{"formula": "Sn2S3", "sg": "C2/m", "xc": "DFT (r2SCAN)", "density of states within about 0.4 eV of the Fermi energy [states/eV per atom]": 0.309}